Compound, Space group, Method, Result
Y₃PdPt₂In₃, P-62m, r2SCAN, average Bader charge of Y 1.73 e; average Bader charge of Pd -1.19 e; average Bader charge of Pt -1.90 e; average Bader charge of In -0.07 e
VAgAl, P4/nmm, r2SCAN, average Bader charge of V 0.09 e; average Bader charge of Ag -0.74 e; average Bader charge of Al 0.65 e
RbLiPbCl₆, P312, r2SCAN+rVV10, average Bader charge of Rb 0.89 e; average Bader charge of Li 0.91 e; average Bader charge of Pb 1.78 e; average Bader charge of Cl -0.60 e
PbYGaCl₆, P4₂nm, r2SCAN+rVV10, average Bader charge of Pb 1.37 e; average Bader charge of Y 2.18 e; average Bader charge of Ga 0.78 e; average Bader charge of Cl -0.72 e
TiV3S8, P63mc, r2SCAN, average Bader charge of Ti 1.84 e; average Bader charge of V 1.60 e; average Bader charge of S -0.83 e
Na₃MnBr₆, C2/c, r2SCAN+U+rVV10, average Bader charge of Na 0.87 e; average Bader charge of Mn 1.44 e; average Bader charge of Br -0.68 e
CsReBr4, Pbca, r2SCAN+rVV10, average Bader charge of Cs 0.85 e; average Bader charge of Re 1.09 e; average Bader charge of Br -0.49 e
PtCuSi, Pnma, r2SCAN, average Bader charge of Pt -1.46 e; average Bader charge of Cu 0.25 e; average Bader charge of Si 1.20 e
AlVO₃, P-1, r2SCAN+U, average Bader charge of Al 2.59 e; average Bader charge of V 1.95 e; average Bader charge of O -1.51 e
CoNi₃, P6₃/mmc, r2SCAN, average Bader charge of Co 0.23 e; average Bader charge of Ni -0.08 e
C₁₄H₁₆B₂FeO₄, C2/m, r2SCAN+rVV10, average Bader charge of Fe 0.84 e; average Bader charge of H 0.07 e; average Bader charge of B 2.29 e; average Bader charge of C -0.08 e; average Bader charge of O -1.35 e
Rb₂EuP₄O₁₂, I-4, r2SCAN, average Bader charge of Rb 0.90 e; average Bader charge of Eu 1.71 e; average Bader charge of P 3.85 e; average Bader charge of O -1.57 e
TbAu3Al7, R-3c, r2SCAN, average Bader charge of Tb 1.60 e; average Bader charge of Au -3.68 e; average Bader charge of Al 1.35 e
BaLaAgS₃, Pnma, r2SCAN+rVV10, average Bader charge of Ag 0.25 e; average Bader charge of Ba 1.46 e; average Bader charge of La 1.93 e; average Bader charge of S -1.21 e
Sc₈C₃NSe₃, R-3m, r2SCAN, average Bader charge of Sc 1.65 e; average Bader charge of C -2.34 e; average Bader charge of N -1.93 e; average Bader charge of Se -1.43 e
C2H9N4NaO3S, P-1, r2SCAN+rVV10, average Bader charge of Na 0.89 e; average Bader charge of C 0.52 e; average Bader charge of O -1.26 e; average Bader charge of N -0.46 e; average Bader charge of H 0.43 e; average Bader charge of S -0.18 e
ErNiGe, Pnma, r2SCAN, average Bader charge of Er 1.58 e; average Bader charge of Ni -0.67 e; average Bader charge of Ge -0.91 e
MnRh₃Pt, P2₁/m, r2SCAN, average Bader charge of Mn 0.90 e; average Bader charge of Rh -0.11 e; average Bader charge of Pt -0.56 e
MnInTaO₆, P4₂nm, r2SCAN+U, average Bader charge of Mn 2.08 e; average Bader charge of In 2.04 e; average Bader charge of Ta 3.04 e; average Bader charge of O -1.19 e
Y₂Ti₄Co₃N₃, C2/c, r2SCAN, average Bader charge of Y 1.66 e; average Bader charge of Ti 1.47 e; average Bader charge of Co -1.21 e; average Bader charge of N -1.86 e
CsRbPdF₄, Pmmm, r2SCAN, average Bader charge of Cs 0.92 e; average Bader charge of Rb 0.91 e; average Bader charge of Pd 1.02 e; average Bader charge of F -0.71 e
RhPt₂Au, P4/mmm, r2SCAN, average Bader charge of Rh 0.28 e; average Bader charge of Pt -0.15 e; average Bader charge of Au 0.01 e
TlCu₂TcCl₈, P-1, r2SCAN+U+rVV10, average Bader charge of Tl 0.80 e; average Bader charge of Cu 0.83 e; average Bader charge of Tc 1.71 e; average Bader charge of Cl -0.52 e
Y₃SnS₂, Immm, r2SCAN, average Bader charge of Y 1.74 e; average Bader charge of Sn -1.98 e; average Bader charge of S -1.62 e